Crystal & Space group & Theory & Theoretical E$_g$ [eV] \\
\hline
Bi$_4$LiNb$_3$Rh$_4$ & No. 121 & HSE06 & 0.96 \\
Se$_4$TeZr & No. 12 & HSE06 & 0.96 \\
Ba2LaGaS5 & Cmc21, #36 & r2SCAN+rVV10 & 1.80 \\
Bi$_3$Cu$_2$O$_{14}$Sb$_3$ & No. 12 & r2SCAN+U & 1.02 \\
Co$_3$Mg$_2$O$_8$ & No. 2 & r2SCAN+U & 1.52 \\
Br$_8$SnSr$_3$ & No. 21 & HSE06 & 4.21 \\
FHIn & No. 12 & HSE06 & 0.00 \\
Cl$_9$Hg$_2$MnRb$_3$ & No. 164 & HSE06 & 1.15 \\
SrGdCoO4 & I4mm & HSE06 & 3.15 \\
AuCuMgY & No. 216 & r2SCAN & 0.00 \\
F$_6$KSi & No. 166 & r2SCAN & 0.00 \\
Br$_2$Eu$_7$H$_{12}$ & No. 174 & HSE06 & 2.39 \\